First-principles data

DD-PBE0 on r²SCAN geometries gives an added Ni atom in a-HfSiO4 (Fermi level in the centre of the gap) (remark: not checked against measurements; a learned potential made the glass) a lowest-energy charge state of 2 e.
HSE06 gives interstitial H near the interface of HfO2 on GaN(0001) (2.4 Å into the GaN from interface 2, the N face, (000-1), of GaN against HfO2, bonded to 1 N at charge +1, bonded to 3 Ga at charge -1, Fermi level at the VBM of GaN, against H2 molecules) (remark: one site in one model; its depth differs with its charge; not checked against measurements) a defect formation energy in charge state +1 of -2.67 eV.
rev-vdW-DF2 gives substitutional Al on the S site in freestanding 1T-HfS2 monolayer (remark: a shallow level, mostly set by the cell's size; depends on the cell's size; such values missed their lab check) a transition level ε(+/0) measured from the VBM of 1.01 eV, a donor ionization energy (+/0) of 0.21 eV and a Fermi-level position of the +1/0 charge-state transition, with the vacuum level as zero of -5.51 eV.
DD-PBE0 on HSE06 geometries predicts that N on O's site next to Ta on Hf's site in monoclinic HfO2 (space group P21/c) (charge +1, spin 1/2, on the O site with 3 Hf at a mean 2.08 Å, about C1 symmetry, nucleus: O with 1 Ta at 1.94 Å and 2 Hf at 2.14 to 2.22 Å, 2.66 Å from the atom with the most spin) (remark: this charge is never the stable one) has an isotropic part of the ¹⁷O hyperfine tensor of -14.4 MHz, an anisotropic ¹⁷O hyperfine coupling constant b (A∥ = a + 2b) of -10.2 MHz, an oxygen-17 quadrupole coupling constant (QCC) of -1.48 MHz and a ∫(ρ↑ − ρ↓) dV over the atom's Voronoi cell of 0.060 electrons.
CCSD(T)//ωB97X-D3(BJ) predicts that the electron-induced dipolar dissociation of gaseous Sn(O2CH)2 into Sn(O2CH)⁺ and O2CH⁻ (remark: not checked against measurements) has a thermodynamic energy threshold E_thr at 0 K of 7.72 eV.
r²SCAN ΔSCF on r²SCAN+rVV10 geometries gives a surface Ti atom (bonded to 5 O and H; 1.7 Å below the adsorbate-free surface's top heavy atom) beside intact adsorbed trisilylamine on hydroxylated anatase TiO2(001), with 4.7 terminal OH per nm² (coverage 0.78 per nm²) (remark: its lab check passed, but had no case like this; the real surface's full reconstruction is left out; its calibration, in a metal, may not carry over; less sure for a transition metal in a compound) a Ti 2p3/2 binding energy (referenced to the vacuum level of the adsorbate-free surface, calibrated to one measured line) of 463.44 eV.
r²SCAN on HSE06 geometries gives the S-vacancy pair (S(O)–V(Zn)) in wurtzite ZnO (space group P63mc) (charge +1, spin 1/2, about C1 symmetry, nucleus: O with 1 S at 1.63 Å and 2 Zn at 2.09 to 2.14 Å, 1.63 Å from the atom with the most spin) (remark: in a test radical the isotropic part was over 25% off the all-electron value) an isotropic part of the ¹⁷O hyperfine tensor of -14.7 MHz and an anisotropic ¹⁷O hyperfine coupling constant b (A∥ = a + 2b) of -16.0 MHz.
r²SCAN+rVV10//rev-vdW-DF2 predicts that the reaction Al(CH3)3* → Al(CH3)2* + CH3* on Al-terminated γ-TiAl(110) precovered with 6.6 I per nm² (1.37 nm² cell) (remark: the same calculation in rev-vdW-DF2 missed its lab check on clean surfaces' barriers; the surface itself rearranges; the saddle has no imaginary mode on a rigid slab; the layer rearranges into a higher form than its reference, and a lower one may exist; may include a further rebuilding of the surface; getting through the layer probably has a higher barrier; the slab's lower magnetic state isn't used) has an activation energy (E_a) relative to the adsorbed reactant state of 1.48 eV.
HSE06 on r²SCAN geometries predicts that an O atom (bonded to 1 In and 2 Ga at 1.87 to 2.10 Å) in a-In–Ga–Zn–O with cation ratio In:Ga:Zn = 3:2:1 (quenched sample no. 8, free of defects) (remark: such values missed their lab check; a learned potential made the glass) has a ¹⁷O quadrupolar coupling constant C_Q of 6.38 MHz.
r²SCAN-D4//ωB97X-D3(BJ) gives the gas-phase dissociative ionization e⁻ + TeCl(NEt2) → TeCl + NEt2⁺ (rearranged) + 2 e⁻ (remark: not checked against measurements) a thermodynamic energy threshold E_thr at 0 K of 7.03 eV.
BEEF-vdW on rev-vdW-DF2 geometries predicts that an ordered monolayer of the thiol C18H38S (R-SH → RS* + H*, R = octadecyl, H* on a surface anion) on uncoated RuO2(110) substrate (molecules packed at 3.4 per nm², 2 to a cell) (remark: not checked against measurements; r2SCAN+rVV10's magnetism here may be an artefact; without spin, though the layer may be magnetic) has a per-molecule reaction energy ΔE_r (from the uncoated surface and gaseous reactant, ΔE_r < 0 favorable) of -2.76 eV.
r2SCAN gives a Ga-for-Zr substitution (Ga(Zr)) in monoclinic ZrO2 (total magnetization (μB): 2 for q = +1, 1 for q = 0, metastable minimum for q = +1) (remark: the same atoms are lower as another defect; one charge would lose its carrier to a band) a generalized coordinate change ΔQ, charge states +1/0 of 1.94 amu^½ Å and a max. atomic displacement, +1/0 of 0.14 Å.
r2SCAN predicts that a Mn-for-Bi substitution (Mn(Bi)) in Aurivillius-phase SrBi2Ta2O9 (space group Cmc21) has a m_loc(Mn), q = +1, PAW-sphere projection of 2.73 μB, a m_loc(Mn), q = 0, PAW-sphere projection of 3.68 μB and a m_loc(Mn), q = -1, PAW-sphere projection of 4.51 μB.
binary-encounter-Bethe (BEB) theory on G0W0 levels//ωB97X-D3(BJ) gives gaseous Hf(vinyl)(OMe)3 (name: trimethoxo(vinyl)hafnium) (remark: not checked against measurements) a total ionization cross section at an incident electron energy of 10 eV of 0.138 Å², a total ionization cross section at an incident electron energy of 12 eV of 1.34 Å², a total ionization cross section at an incident electron energy of 15 eV of 3.77 Å², a total ionization cross section at an incident electron energy of 20 eV of 9.10 Å², a total ionization cross section at an incident electron energy of 30 eV of 16.7 Å² and a total ionization cross section at an incident electron energy of 50 eV of 23.2 Å².
HSE06 ΔSCF on r²SCAN+rVV10 geometries gives a C atom (in C5H12CuNO; bonded to 2 H, N and C) of the adsorbed product of the step Si-H* + Cu(dmap)2 → Si-Cu(dmap)* + Hdmap (dmap = 1-dimethylamino-2-propoxo) on H–Si(100)(2×1) with one Si–H bond per dimer atom (0.85 nm⁻² coverage) (remark: not checked against measurements; the product may have lower forms) a XPS chemical shift of C 1s vs. C bonded to 4 H in CH4(g) of -0.52 eV.
HSE06 on r²SCAN geometries predicts that a Ga atom (bonded to 4 O at 1.81 to 1.92 Å) in a-In–Ga–Zn–O with cation ratio In:Ga:Zn = 1:2:1 (quenched sample no. 5, free of defects) (remark: such values missed their lab check; a learned potential made the glass) has a ⁷¹Ga quadrupolar coupling constant C_Q of -12.6 MHz.
r²SCAN ΔSCF on r²SCAN+rVV10 geometries predicts that a surface O atom (bonded to O and 3 La; 2.7 Å below the adsorbate-free surface's top heavy atom) beside reacted ClF3 (split into ClF2 (on La) and F (on La)) on hydroxylated hexagonal La2O3(0001) surface at a coverage of 10.0 OH nm⁻² (0.83 nm⁻² coverage) (remark: its lab check passed, but had no case like this; one of several forms of this termination; the surface is metastable, as it has a lower form; the substrate's O line converged slowly; other products may be lower) has an O 1s CLS in the initial-state approximation, relative to the substrate peak of 2.47 eV.
r²SCAN+rVV10 gives the band of the antisymmetric Al-N stretch of NH bonded to three Al (one mode per cell) at the reacting site after the step O-H* + HfCl4 → O-HfCl3* + HCl on OH/H-terminated AlN(10-10) (one OH on each surface Al, one H on each surface N) (cell area 0.9 nm²) (remark: the product may have lower forms) an average length of the stretching bonds of 1.879 Å and a Cartesian harmonic force constant k coupling the two atoms along their bond of 10.0 eV/Å².
PBEsol predicts that an isolated Bi adatom on a 1T-SnS2 monolayer (remark: the same calculation in r2SCAN+rVV10 missed its lab check on metal adatoms) has an adatom adsorption energy E_ads (gas-phase atom as zero, negative if bound) of -1.676 eV.
HSE06 predicts that Mg on Al's site near the interface of amorphous Al2O3 on amorphous InGa3Zn2O8 (0.0 Å into the amorphous InGa3Zn2O8 from interface 1, at a site bonded to 5 O) (remark: one site in one model; the glass itself may hold the carrier; involves a charge at which the stack's own anions bond to each other; this method missed its lab check; includes rebonding) has an offset ΔQ of the potential energy minima in the configuration coordinate diagram, +1/-1 of 9.6 amu^½ Å.
transition-state theory on r²SCAN+rVV10 gives an isolated Al adatom on Cu(110) under 1.5% biaxial compressive strain (remark: not checked against measurements) a site-to-site jump frequency per path along the easiest direction at 25 °C of 2.6e+08 s⁻¹, a site-to-site jump frequency per path along the easiest direction at 100 °C of 1.8e+09 s⁻¹, a site-to-site jump frequency per path along the easiest direction at 250 °C of 1.6e+10 s⁻¹ and a site-to-site jump frequency per path along the easiest direction at 400 °C of 5.3e+10 s⁻¹.
r²SCAN with HSE06 band edges predicts that a Ce-for-Al substitution (Ce(Al)) in YAl3N4 (space group Cm) (ordered alloy, Wyckoff position 2a, coordinated by 4 N at an average distance of 1.96 Å) (remark: less sure for a partly filled d or f shell; a charge may not be stable; the host's gap may be too narrow; not checked against measurements) has an acceptor ionization energy (0/-) of 3.66 eV and a transition level ε(0/-) measured down from the CBM of 0.05 eV.
G0W0@ωB97X-D3(BJ)//ωB97X-D3(BJ) predicts that gaseous Ir(thd) (name: (2,2,6,6-tetramethyl-3,5-heptanedionato)iridium) (remark: not checked against measurements) has a binding energy of occupied level 1 counted down from the HOMO, degenerate levels counted once of 6.6 eV, a binding energy of occupied level 2 counted down from the HOMO, degenerate levels counted once of 6.9 eV, a binding energy of occupied level 3 counted down from the HOMO, degenerate levels counted once of 7.0 eV, a binding energy of occupied level 4 counted down from the HOMO, degenerate levels counted once of 7.8 eV, a binding energy of occupied level 5 counted down from the HOMO, degenerate levels counted once of 9.1 eV and a binding energy of occupied level 6 counted down from the HOMO, degenerate levels counted once of 10.7 eV.
rev-vdW-DF2 gives RhF6 adsorbed on (110)-oriented RhAl with Al/Rh termination after predeposition of 15.8 Rh atoms/nm² (surface cell area 1.01 nm²) (remark: the surface itself rearranges; the program warned about an electronic state) a net QTAIM charge on the adsorbate of -1.34 e, an adsorption-induced work function change of 2.22 eV and a wavenumber of the stiffest harmonic adsorbate mode of 631 cm-1.
r2SCAN predicts that the La-vacancy pair (La(Hf)–V(O)) in HfSiO4 (space group I41/amd) (net charge +1 e) has an O Bader charge (one atom, 2.3 Å from the defect center) of -1.50 e, an O Bader charge (mean of 2 atoms, 2.5 Å from defect centre) of -1.50 e, an O Bader charge (mean of 2 atoms, 2.6 Å from defect centre) of -1.49 e, a Hf Bader charge (one atom, 3.0 Å from the defect center) of 2.71 e, a Si Bader charge (one atom, 3.0 Å from the defect center) of 3.19 e and an O Bader charge (mean of 2 atoms, 3.2 Å from defect centre) of -1.49 e.
r2SCAN gives w-GaN:Cr with Cr at 4.17% of cation sites (σ = 0, monodomain, single SQS configuration, Ga46Cr2N48) (remark: the same calculation in r2SCAN+rVV10 missed its lab check; the gap is narrow, which makes responses unsure; uncertain, as one strain is very soft) a piezoelectric modulus d33 of 2.8 pm/V, a piezoelectric modulus d31 of -1.4 pm/V and a piezoelectric modulus d15 of -2.4 pm/V.
r²SCAN on r²SCAN+rVV10 geometries gives a C atom (bonded to 3 H and N; one of 4 alike) of intact adsorbed Hf(NEtMe)4 on pristine Al(111) (0.69 nm⁻² coverage) a Q_Bader of C (ground state) of 0.29 e, an atoms-in-molecules (AIM) charge on C with the core vacancy present and its charge counted of -0.81 e, a number of electrons gained by the adsorbate on core-hole formation from Bader analysis, which overestimates the charge transfer of 0.48 and a full span of initial-state C 1s XPS shifts within the set of like atoms (highest − lowest) of 0.37 eV.
PBE0-D3(BJ)//ωB97X-D3(BJ) predicts that the gas-phase protolysis Co(tmeda)Cl2 + H2O2 → Co(tmeda)(OOH)Cl + HCl (tmeda: tetramethylethylenediamine) (remark: the same calculation in ωB97M-V missed its lab check on transition metals' reaction enthalpies) has a 298 K reaction enthalpy of 73.2 kJ mol⁻¹.
ωB97X-D3(BJ) gives gaseous YCl3(PMe3)⁻ (doublet, anion of: trichloro(trimethylphosphine)yttrium) a stockholder (Hirshfeld) charge on Y of 0.19 e, a lowest Cl Hirshfeld atomic charge of -0.42 e, a Hirshfeld charge of the most positive chlorine atom of -0.37 e, a q_Hirshfeld(PMe3) of -0.02 e, a Hirshfeld spin population on the Y atom of 0.76 and a Hirshfeld ρ_s per Cl atom of 0.02.
B3LYP-D4/C-PCM with no outer waters gives [Pt(NH3)3(OH)]⁺ in aqueous solution (square planar, spin multiplicity 1) an internuclear distance between the most positively charged H and the O bonded to it of 0.968 Å, a zero-point energy of 344.5 kJ mol⁻¹ and a Pt coordination number of 4.
PBEsol predicts that perovskite SrTiO3 with 6 Nd for Sr and 6 Al for Ti in 8 formula units (one quasi-random cell, stress-free, space group Amm2, pseudocubic axes a ≤ b ≤ c) (remark: the same calculation in PBEsol on the r2SCAN+rVV10 structure missed its lab check) has an optical relative permittivity parallel to a of 4.90, a clamped-ion permittivity along the b axis of 4.90 and a high-frequency relative permittivity parallel to the c axis of 4.90.
LAK with a full core hole on r²SCAN geometries predicts that an O atom (of a hydroxyl; neighbours In at 2.23 Å (which has 6 O), In at 2.26 Å (5 O), In at 2.28 Å (5 O); H at 0.984 Å; 0.98 Å from the defect) at interstitial H (charge +1; as a hydroxyl; nearest metals In at 2.4 Å, In at 2.6 Å, Zn at 2.8 Å, In at 2.8 Å and In at 2.8 Å) in amorphous InZnO_x (In/Zn = 5/1) (broadening of 1 eV, energy axis shifted so the ZnO peak matches experiment) (remark: such values missed their lab check; a learned potential made the glass) has an O K-edge XANES onset energy at σ = 0.25 Mb of 533.58 eV, a normalized first moment of the O K-edge XAS spectrum over 528–548 eV of 539.23 eV, an E_peak (O K-edge XAS, peak 1 of 2) of 536.2 eV and an energy of the 2nd of 2 peaks in the O K-edge XANES of 540.5 eV.